formula & symmetry & system & method & remark & result \\
\hline
HfSiO4 & I41/amd & vacancy of Si, charge 0, spin 1, about C1 symmetry, nucleus: O with 1 Si at 1.64 Å and 2 Hf at 2.14 to 2.24 Å, 2.67 Å from the atom with the most spin & r2SCAN on HSE06 geometries & a lower, rearranged state exists; the state is in doubt & quadrupole coupling eQVzz/h of ¹⁷O -2.25 MHz; net spin on the atom (in its Voronoi cell) 0.021 electrons \\
IGZO (InGaZnO4) & P2/m, no. 10 & complex of an oxygen vacancy and a zinc vacancy, Ga and Zn ordered in rows, charge +1, spin 1/2, on the O site with 2 Ga and 2 Zn at a mean 1.99 Å, about C1 symmetry, nucleus: O with 1 Zn at 2.03 Å and 3 In at 2.13 to 2.17 Å, 2.73 Å from the atom with the most spin & r2SCAN on HSE06 geometries & - & quadrupole coupling eQVzz/h of ¹⁷O -1.00 MHz; net spin on the atom (in its Voronoi cell) 0.070 electrons \\
α-quartz SiO2 & P3221 & As on Si's site next to interstitial H, charge +1, spin 1/2, about C1 symmetry, nucleus: O with 2 Si at 1.60 to 1.61 Å, 4.13 Å from the atom with the most spin & r2SCAN on HSE06 geometries & this charge is never the stable one & quadrupole coupling eQVzz/h of ¹⁷O -4.89 MHz; net spin on the atom (in its Voronoi cell) 0.016 electrons \\
wurtzite zinc oxide & - & silver atom occupying a zinc lattice site, charge 0, spin 1/2, about C3v symmetry, nucleus: O with 3 Zn at 2.00 Å and 1 Ag at 2.08 Å, 2.08 Å from the atom with the most spin & r2SCAN on HSE06 geometries & - & quadrupole coupling eQVzz/h of ¹⁷O -4.43 MHz; net spin on the atom (in its Voronoi cell) 0.271 electrons \\
β-silicon nitride & P63/m, no. 176 & complex of an aluminum atom occupying a silicon lattice site and oxygen at an interstitial site, charge +1, spin 1, about C1 symmetry, nucleus: O with 1 N at 1.45 Å and 1 Al at 1.92 Å, part of the defect, 3.63 Å from the atom with the most spin & HSE06 & the sign means little, as η is near 1 & quadrupole coupling eQVzz/h of ¹⁷O -14.3 MHz; field-gradient asymmetry η 0.91 \\
monoclinic ZrO2 & P21/c & Ti on Zr's site, charge +1, spin 1/2, about C1 symmetry, nucleus: O with 3 Zr at 2.04 to 2.17 Å, 2.77 Å from the atom with the most spin & r2SCAN on HSE06 geometries & a lower, rearranged state exists & quadrupole coupling eQVzz/h of ¹⁷O 0.95 MHz; net spin on the atom (in its Voronoi cell) 0.047 electrons \\
monoclinic hafnium oxide & - & iron at an interstitial site, charge +2, spin 2, about Ci symmetry, nucleus: O with 4 Hf at 2.17 to 2.28 Å, 2.57 Å from the atom with the most spin, mean of 2 alike & r2SCAN on HSE06 geometries & the sign means little, as η is near 1 & quadrupole coupling eQVzz/h of ¹⁷O 1.37 MHz \\
β-Ga2O3 & C2/m & Al on Ga's site next to interstitial O, charge +1, spin 1/2, on the Ga site with 6 O at a mean 2.00 Å, about C1 symmetry, nucleus: O with 1 O at 1.31 Å and 2 Ga at 2.06 Å, part of the defect, 1.31 Å from the atom with the most spin & r2SCAN on HSE06 geometries & - & quadrupole coupling eQVzz/h of ¹⁷O -13.3 MHz; net spin on the atom (in its Voronoi cell) 0.394 electrons \\
3C-silicon carbide & F-43m, no. 216 & oxygen atom occupying a carbon lattice site, 3C polytype, charge +1, spin 1/2, about Td symmetry, nucleus: O with 4 Si at 1.99 to 2.02 Å, part of the defect, 1.99 Å from the atom with the most spin & r2SCAN on HSE06 geometries & the cell is far too small for this state & quadrupole coupling eQVzz/h of ¹⁷O 0.00 MHz; net spin on the atom (in its Voronoi cell) 0.020 electrons \\
rutile titanium dioxide & P42/mnm, no. 136 & iron atom occupying a titanium lattice site, charge 0, spin 2, about D2h symmetry, nucleus: O with 3 Ti at 1.95 to 1.96 Å, 4.54 Å from the atom with the most spin, mean of 2 alike & r2SCAN on HSE06 geometries & - & quadrupole coupling eQVzz/h of ¹⁷O 1.24 MHz; net spin on the atom (in its Voronoi cell) 0.004 electrons \\
hexagonal La2O3 & P-3m1 & F on O's site, charge 0, spin 1/2, on the O site with 6 La at a mean 2.73 Å, about C3v symmetry, nucleus: O with 4 La at 2.32 to 2.38 Å, 2.37 Å from the atom with the most spin, mean of 3 alike & r2SCAN on HSE06 geometries & this charge is never the stable one; the defect's images may have set the spin's place & quadrupole coupling eQVzz/h of ¹⁷O 0.93 MHz; net spin on the atom (in its Voronoi cell) 0.057 electrons \\
bixbyite indium oxide & Ia-3, no. 206 & copper atom occupying an indium lattice site, charge +1, spin 3/2, on the In site with 6 O at a mean 2.18 Å, about C1 symmetry, nucleus: O with 1 Cu at 2.05 Å and 3 In at 2.17 to 2.22 Å, 2.05 Å from the atom with the most spin & r2SCAN on HSE06 geometries & the ground state is unsure & quadrupole coupling eQVzz/h of ¹⁷O -3.20 MHz; net spin on the atom (in its Voronoi cell) 0.165 electrons \\